Simulation summary

At the r2SCAN+rVV10 level, K2S3 (dipotassium trisulfide) (Cmc2_1, No. 36) shows a lowest optical vibration at Γ of 64 cm⁻¹ and a highest vibration at Γ, with the longitudinal shift of 468 cm⁻¹.